DFT results

Calculations on Cu5Al5Pb2 (Cmmm) with DFT (r2SCAN) yield a density of 7.08 g cm⁻³, an energy relative to competing phases of 274 meV/atom, an E_coh per atom of 3.51 eV/atom and a density of states at the Fermi energy of 0.35 per eV per atom. Calculations on trigonal La4Te2I3 (P-3m1) with r²SCAN+rVV10 yield a density of 6.00 g cm⁻³, an energy relative to competing phases of 33 meV/atom, an E_coh per atom of 4.55 eV/atom and a density of states at the Fermi energy of 0.64 per eV per atom. With HSEsol, we obtain for rhombohedral ScAsO3 (R3m) a formation enthalpy of -2.5 eV/atom. Calculations on hexagonal RbYTe2 (P63/mmc) with DFT (r2SCAN) yield a density of 4.74 g cm⁻³, an energy relative to competing phases of -127 meV/atom and an E_coh per atom of 4.02 eV/atom. With HSE06, on the structure from r²SCAN+U, we obtain for LTO La2NiO4 an electronic contribution to the dielectric constant of 4.61. With PBEsol, quasi-harmonic to first order, we obtain for Hf2SnC MAX phase an αL (directional mean, 300 K, PBEsol) of 7.2 ppm/K, a mean linear CTE (300–1000 K, PBEsol) of 8.0 ppm/K, a thermodynamic Gruneisen parameter γth from PBEsol at T = 300 K of 1.50 and an αV BT (300 K, PBEsol) of 3.18 MPa/K. When Hf2SnC (P63/mmc) is measured, the linear thermal expansion coefficient is 8.1 10⁻⁶/K (211 MAX phase, polycrystal, dilatometry). With DFT (r2SCAN), we obtain for the (100) surface of Nb2B (I4/mcm) a surface energy σ of 3.0 J m⁻². Calculations on orthorhombic Pd9Si2 (Pnma) with DFT (r2SCAN) yield a density of 10.52 g cm⁻³, an energy relative to competing phases of -9 meV/atom, an E_coh per atom of 4.65 eV/atom and a density of states at the Fermi energy of 0.42 per eV per atom. Experiment gives it a density of 10.65 g/cm³ (orthorhombic).